Calculated properties

* CdZr4(PO4)6 in R-3: r2SCAN hole effective mass m_h* in the (001) plane 2.1 mₑ, c-axis hole mass m_h,c 36 mₑ
* LiCd2GaS4 in I-42m: r2SCAN hole effective mass m_h* in the (001) plane 1.1 mₑ, c-axis hole mass m_h,c 1.1 mₑ
* tetragonal Fr2KNbTe4 in I-42m: r²SCAN+rVV10 hole effective mass m_h* in the (001) plane 0.99 mₑ, c-axis hole mass m_h,c 1.7 mₑ
* monoclinic Tl3TbTm2Se6 in C2/m: r²SCAN+rVV10 effective mass of holes along c* 0.16 mₑ, effective hole mass parallel to a 0.46 mₑ, effective hole mass parallel to b 0.46 mₑ